Simulation summary

With PBEsol, we obtain for Ge replacing Si (site 2 of 2) in CaZrIr4Si4 in P4/mmm, no. 123 (site fraction 1/16) a substitution energy of 0.69 eV.
With PET-OMat-S (machine-learned potential), we obtain for Bi replacing In in Zr2InN in P63/mmc, no. 194 (site fraction 1/8) a substitution energy of 0.32 eV.
With r2SCAN, we obtain for Ta substituting for Si (site 3 of 4) in HfSi2C3 in P3m1 (1 in 16) a substitution energy of 1.39 eV.
With r2SCAN, we obtain for Cl replacing Se in Mg2Zn2SeTe3 in Pm, no. 6 (site fraction 1/4) a substitution energy of 0.67 eV.
Calculations on Nb substituting for Ni in L10 NiFe in P4/mmm (1 in 16) with BEEF-vdW (remark: doubtful: it includes the strain energy of another functional's geometry) yield a substitution energy of 0.64 eV.
Calculations on Ru substituting for Ir in MgTaIrZn in F-43m (1 in 8) with r2SCAN yield a substitution energy of 0.96 eV.
With HSE06, we obtain for Ge replacing Ga (site 1 of 2) in InGaAlP3 in Pm, no. 6 (site fraction 1/4) (remark: doubtful: it includes the strain energy of another functional's geometry) a substitution energy of 1.84 eV.
With r2SCAN, we obtain for P replacing C in SnSi4CGe4 in I-4m2, no. 119 (site fraction 1/5) a substitution energy of -3.15 eV.
With r2SCAN+D3(BJ)-ATM+SOC, we obtain for Hf replacing Ta in Zr3Ta2C5 in C2/m, no. 12 (site fraction 1/6) (remark: doubtful: it includes the strain energy of another functional's geometry) a substitution energy of -0.75 eV.
With PBEsol, we obtain for Sb replacing Se (site 2 of 2) in Hg4S3Se in P3m1, no. 156 (site fraction 1/6) a substitution energy of 1.29 eV.
With PBEsol, we obtain for Re substituting for Sr in cubic SrTiO3 in Pm-3m (1 in 8) (remark: doubtful: the cell's symmetry or starting geometry may have kept it from a lower structure) a substitution energy of 11.42 eV.
With vdW-DF3-opt2, we obtain for Ga replacing Cd (site 1 of 3) in Cd3ZnSe2Te2 in Pmm2, no. 25 (site fraction 1/12) a substitution energy of 0.72 eV.
Calculations on Y replacing In in In6GaN7 in R-3, no. 148 (site fraction 1/12) with WC (remark: doubtful: it includes the strain energy of another functional's geometry) yield a substitution energy of -4.45 eV.
With OFR2, we obtain for Re substituting for Mo in MoPt3 in P4/mmm (1 in 9) (remark: doubtful: it includes the strain energy of another functional's geometry) a substitution energy of 0.44 eV.
Calculations on Zn substituting for Hg in Sr2HgO2Br2 in C2/m (1 in 4) with LDA (remark: doubtful: it includes the strain energy of another functional's geometry) yield a substitution energy of -1.22 eV.
Calculations on Zr replacing Nb in NbMo4 in I4/m, no. 87 (site fraction 1/5) with HSE06 (remark: doubtful: it includes the strain energy of another functional's geometry) yield a substitution energy of 0.48 eV.
With vdW-DF3-opt1, we obtain for Ga replacing B in BSi2P in I-42d, no. 122 (site fraction 1/10) (remark: doubtful: it includes the strain energy of another functional's geometry) a substitution energy of 1.28 eV.
With MACE-MPA-0 (machine-learned potential), we obtain for Cd replacing Rh in CsCl-type RhIn in Pm-3m, no. 221 (site fraction 1/16) a substitution energy of 1.85 eV.
Calculations on Pb replacing Si in Hf5Si3 in P63/mcm, no. 193 (site fraction 1/12) with PBEsol yield a substitution energy of 2.30 eV.
With r2SCAN+rVV10, we obtain for W replacing Mo in Cu2MoSe4 in I-42m, no. 121 (site fraction 1/5) a substitution energy of 0.21 eV.
With SCAN+rVV10, we obtain for Bi replacing Si in Mg2Pd3Si in R-3m, no. 166 (site fraction 1/4) (remark: doubtful: it includes the strain energy of another functional's geometry) a substitution energy of 1.90 eV.
Calculations on Sc replacing Hf in HfPd2Ag in P4/mmm, no. 123 (site fraction 1/8) with r2SCAN yield a substitution energy of -0.52 eV.
Calculations on As replacing S (next to 3 Mo) in TaMoS4 in P-6m2, no. 187 (site fraction 1/16) with r2SCAN+rVV10 (remark: doubtful: it includes the strain energy of another functional's geometry) yield a substitution energy of 1.97 eV.
With PBEsol, we obtain for Ga replacing Ge in Mn2Co3Ge in P-3m1, no. 164 (site fraction 1/6) a substitution energy of 0.03 eV.